Calculated properties

## the gas-phase dissociation SiHClI2⁻ → SiClI2⁻ + H
ωB97M-V//ωB97X-D3(BJ) results
remark: not checked against measurements
E_diss at 0 K: 1.68 eV

## gaseous TiOCl2⁺, doublet, cation of: dichlorooxotitanium
ωB97X-D3(BJ) results
charge on the Ti atom from Hirshfeld population analysis (HPA): 0.97 e
charge on the O atom from Hirshfeld population analysis (HPA): -0.23 e
Hirshfeld atomic charge of each Cl: 0.13 e
Hirshfeld spin density on Ti: 0.00
Hirshfeld spin density on O: 0.00
unpaired spin population on each chlorine from Hirshfeld analysis: 0.50

## low-density amorphous InGaZnO4 (5.24 g/cm³) with an O vacancy, 168-atom sample no. 7
r2SCAN meta-GGA results
remark: a learned potential made the glass; not checked against measurements
E_mean over all locally relaxed O sites − E_min (lowest found), charge state +2: 1.89 eV
site-to-site standard deviation of the energy across all O sites, charge state +2, local relaxation only: 0.87 eV

## dissociation of adsorbed CH3CCH into adsorbed CH3CC and an adsorbed H atom on Si-terminated MnP-type RhSi(011) (axes b < a < c)
RPBE//rev-vdW-DF2 results
remark: not checked against measurements
reaction energy for separately adsorbed reactants and products: 0.59 eV

## [Au(H2O)4]³⁺(aq) + Br⁻(aq) ⇌ [AuBr(H2O)3]²⁺(aq) + H2O
PBE0-D3(BJ)/SMD//B3LYP-D4 with no outer waters results
remark: the same calculation in ωB97M-V/SMD missed its lab check; the method's mean absolute error on like measurements is 8.8 log units
log K for binding at 25 °C: 28.2

## gaseous AlH(OH)⁻, anion of: hydrido(hydroxo)aluminium
ωB97M-V//ωB97X-D3(BJ) results
ground-state spin multiplicity (2S + 1): 1

## Ga–Ag pair (neutral atoms, isolated), lowest electronic state found, relative to the separate atoms
scalar-relativistic MP2 results
remark: not checked against measurements
pair interaction energy at an interatomic distance of 1.3 Å: 39.43 eV
pair interaction energy at an interatomic distance of 1.4 Å: 24.15 eV
pair interaction energy at an interatomic distance of 1.5 Å: 14.45 eV
pair interaction energy at an interatomic distance of 1.6 Å: 8.250 eV
pair interaction energy at an interatomic distance of 1.8 Å: 1.712 eV
pair interaction energy at an interatomic distance of 2 Å: -0.922 eV

## Si, point defect Mg_Si, net spin 1 μB at charge -1 and 0 μB at charge -2
HSE06 + one-dimensional multiphonon theory results
remark: such values missed their lab check badly, and real capture can be far faster
electron capture cross-section σ_n at room temperature via direct multiphonon emission, defect charge q = -1 before capture: 2.7e-17 cm²
electron capture cross-section σ_n at 150 K via direct multiphonon emission, defect charge q = -1 before capture: 4.6e-18 cm²
electron capture cross-section σ_n at 450 K via direct multiphonon emission, defect charge q = -1 before capture: 6.2e-17 cm²
direct multiphonon rate coefficient for electron capture at room temperature into the defect with initial charge q = -1: 5.7e-10 cm³/s
activation energy of the electron capture cross-section near 300 K, charge state -1: 0.06 eV

## (benzene)(1,3-cyclohexadiene)ruthenium adsorbed on TiN(111), with a full layer of NH in the places of the next N, coverage 1.08 per nm², intact
vdW-DF2 results
remark: not checked against measurements; an idealized termination
E_ad (negative values indicate attraction to the surface): -0.60 eV

## dehydrated a-SiO2 surface carrying free OH groups (1.4 per nm²) alongside strained, exposed Si atoms, surface O atom (bonded to Si, and to C of the adsorbate; 0.2 Å below the adsorbate-free surface's top heavy atom) beside reacted acetone (inserted into a surface Si-O bond), coverage 0.69 per nm²
r²SCAN on r²SCAN+rVV10 geometries results
remark: one small patch, and a learned potential made the glass; the surface is metastable, as it has a lower form; other products may be lower
ground-state QTAIM charge of O: -1.39 e
atoms-in-molecules (AIM) charge on O with the core vacancy present and its charge counted: -0.78 e

## unsupported 8-cation-layer (101) slab cleaved from ferroelectric o-HfO2 (Pca21), polar axis c, with 1 × (F⁻ added on the positive face and O replaced by F on the negative face) per 36 Å² cell
r²SCAN+rVV10 results
remark: not checked against measurements; the k-mesh can miss a band edge
surface ionization energy at the positive end of the polarization: 6.89 eV
ionisation energy I of the surface with negative bound charge: 7.50 eV
electron affinity E_vac − E_C on the side with positive bound polarization charge: 2.50 eV
P− surface electron affinity: 3.11 eV
calculated energy gap (counting any surface states): 4.4 eV

## clean (110) surface of molybdenum, reaction toluidine → C7H8N* + H* (by N-H scission; toluidine = p-toluidine), 1.12 nm² cell, gas at 10 Pa
transition-state theory on r²SCAN+rVV10 results
remark: this method missed its lab check on sticking probabilities; assumes that the H is carried off; with estimated vibrations
log10(net TOF / s⁻¹) at 150 °C, without competing reactions: 3.4
log10(net TOF / s⁻¹) at 250 °C, without competing reactions: 4.3
log10(net TOF / s⁻¹) at 350 °C, without competing reactions: 4.3
log10(net TOF / s⁻¹) at 450 °C, without competing reactions: 4.3

## amorphous InGaZnO_x (In/Ga/Zn molar ratio 1/3/2), O atom (bonded to 1 In and 2 Ga; 3.49 Å from the defect) at an O vacancy (charge +2; the missing O was bonded to 1 In and 2 Ga; nearest metals Ga at 2.2 Å, In at 2.6 Å, Ga at 3.0 Å, Zn at 3.4 Å and In at 3.5 Å)
r2SCAN meta-GGA results
remark: such values missed their lab check; a learned potential made the glass; includes a lasting rearrangement of the glass
¹⁷O quadrupole coupling constant (C_Q): 5.58 MHz
quadrupolar asymmetry: 0.59

## cyclic adsorbate CH(SiH2)CHCHCHCH on the Si termination of TiSi(210) (lattice constants a > c > b)
rev-vdW-DF2 results
nearest-neighbour distance from adsorbate Si to surface Si: 2.27 Å
d_min(Si–Ti), adsorbate Si to surface Ti: 2.62 Å
d_min(H–Ti), adsorbate H to surface Ti: 2.00 Å
longest silicon-hydrogen bond length in the adsorbate: 1.57 Å
intra-adsorbate Si–C bond length: 1.93 Å
largest C-C bond length inside the adsorbate: 1.50 Å

## thin melt-quenched TiN film on hcp Ru(10-11), layer of 44 atoms per nm², mean of 2 samples, cut with its top layer 0.34 Å above the next, 105 Å² surface cell
r2SCAN meta-GGA results
remark: a learned potential made the layer
mean Ru-N bond length between added atoms and substrate: 2.13 Å
mean Ru-Ti bond length between added atoms and substrate: 2.90 Å

## Ru(0001)-p(2×2)-O (θ = 1/4, hcp sites), surface Ru atom (bonded to 9 Ru, and to O of the adsorbate; 1.2 Å below the adsorbate-free surface's top heavy atom) beside intact adsorbed iPrOH, coverage 0.99 per nm²
PBEsol ΔSCF on r²SCAN+rVV10 geometries results
Ru 3d5/2 core-level binding energy relative to E_F (calibrated against one experimental peak): 279.77 eV
Ru 3d5/2 CLS relative to the substrate component: -0.23 eV